Task: estimate the GW (G0W0@r²SCAN) result for trigonal Mg4Sn3Ge3O16 (space group P3m1).
Answer: computed widest band gap in the vicinity of the Fermi level 4.742 eV and computed HOMO-LUMO energy gap ΔEHL 4.742 eV

Q: What does PET-MAD-S 1.6 (machine-learned potential) give for rhombohedral NbMo3 (space group R-3m) (remark: without LO-TO splitting)?
A: The highest-frequency Γ mode without LO–TO splitting is 225 cm⁻¹.

Q: What does r²SCAN+rVV10 give for In-site Pb (Pb_{In}) in orthorhombic In2Ga2PAs3 (space group Cmm2) (on 1 of 8 sublattice sites)?
A: The computed widest band gap in the vicinity of the Fermi level is 0.262 eV and the computed HOMO-LUMO energy gap ΔEHL is 0.000 eV.

Task: estimate the r²SCAN result for Ga substituting for W in HfWSi (space group Pnma) (1 in 8).
Answer: DOS within ~0.4 eV of EF 0.381 states/eV per atom

Q: What does SCAN+rVV10 give for Pd substituting for Na in NaAlPb2O6 (space group R3) (1 in 4) (remark: doubtful: it includes the strain energy of another functional's geometry)?
A: The substitutional energy is 3.20 eV.

Task: estimate the HSE06 result for the (10-10) face of trigonal Sc3RhCu2 (space group P-3m1) (film 3.9 angstroms in thickness).
Answer: work function Φ 3.01 eV

Task: estimate the PBEsol result for Co substituting for Tl (site 1 of 2) in RbScTl2Cl6 (space group R3) (1 in 6).
Answer: substitutional energy 2.96 eV

Q: What does PBEsol give for Ti-site vanadium in δ′-Ti2N (5% V doping)?
A: The DOS within ~0.4 eV of EF is 0.488 states/eV per atom.

Q: What does HISS give for the (110) face of monoclinic Sn2Zr3Se8 (space group C2/m) (film 13.3 angstroms in thickness)?
A: The ionization energy is 5.83 eV.

Task: estimate the vdW-DF3-opt1 result for Hf2Zr2TiN5 (space group I4mm) (remark: doubtful: it includes the strain energy of another functional's geometry).
Answer: formation energy from the elements -2.01 eV per atom

Task: estimate the PET-MAD-S 1.6 (machine-learned potential) result for orthorhombic HfRhZn2 (space group Cmm2) (remark: doubtful: it relaxed to a cell whose proportions differ from the given one's by over 8%).
Answer: bulk elastic modulus 114 GPa

Task: estimate the optB86b-vdW result for the (11-20) face of hexagonal Be2Hf (space group P6/mmm) (film 15.1 angstroms in thickness).
Answer: work function Φ 4.39 eV

Q: What does r²SCAN give for O-site Cl (Cl_{O}) (1-fold site) in a sheet of CuSO4 (on 1 of 16 sublattice sites) (remark: not the ground state)?
A: The net spin magnetization integrated over the cell is 3 μB and the maximum spin magnetic moment on a single atom is 0.606 μB.

Task: estimate the PBEsol result for a (110) film of V5Cr3 (about 8 Å thick).
Answer: unit-cell edge length a 4.091 Å, lattice constant b 11.63 Å, average nearest-neighbor distance ⟨dNN⟩ 2.398 Å and geometric thickness (center to center of the outermost atoms) 6.013 Å

Task: estimate the r²SCAN result for monoclinic AgCu2 (space group C2/m).
Answer: unit-cell edge length a 4.012 Å, lattice constant b 4.012 Å and unit-cell edge length c 15.14 Å

Q: What does r²SCAN+rVV10 give for CrBr2 (space group P42/mnm)?
A: The mean atomic volume is 27.0 Å3/atom.

Q: What does r²SCAN give for the (001) face of orthorhombic KMnO4 (space group Pnma) (film 7.4 angstroms in thickness)?
A: The specific surface energy is 0.16 J/m2.

Q: What does PBEsol give for rhombohedral Zn4Al (space group R-3m)?
A: The DOS within ~0.2 eV of EF is 0.286 states/eV per atom, the single-crystal elastic constant C11 is 84.62 GPa, the single-crystal elastic constant C12 is 78.18 GPa, the single-crystal elastic constant C13 is 88.41 GPa, the single-crystal elastic constant C33 is 98.80 GPa and the single-crystal elastic constant C44 is 34.44 GPa.

Task: estimate the PBEsol result for N-site H (H_{N}) in cubic Ti7GaN2 (space group Fm-3m) (on 1 of 8 sublattice sites) (remark: doubtful: the average over energy may be far from the value at the Fermi level itself, and can even change the other way).
Answer: DOS within ~0.4 eV of EF 0.893 states/eV per atom

In experiments on MnAl12 (Im-3), a = 7.5 Å (1/0 cubic approximant).
Q: What does r²SCAN give for G-phase MnAl12?
A: The unit-cell edge length a is 7.419 Å.

Task: estimate the r²SCAN result for Al-site Sn (Sn_{Al}) (site 2 of 5) in monoclinic Ti2NbAl9 (space group C2/m) (on 1 of 27 sublattice sites).
Answer: unit-cell edge length a 9.425 Å, lattice constant b 3.834 Å, unit-cell edge length c 11.53 Å, average distance from the dopant site to its 12 nearest neighbors 2.882 Å and relative change in volume per atom 1.125 %

Q: What does PBEsol+D3 give for the (110) face of tetragonal NaAgC2 (space group P4/mmm) (film 15.8 angstroms in thickness)?
A: The ionization energy is 5.35 eV.

Q: What does HSE06 give for Na substituting for Ca in CaYCuSTe2 (space group Cmcm) (1 in 6) (remark: doubtful: it includes the strain energy of another functional's geometry)?
A: The substitutional energy is 2.42 eV.

Q: What does r²SCAN give for the (001) surface of Tl2HgBr4 (space group C2/m) (22.2 Å film)?
A: The specific surface energy is 0.07 J/m2.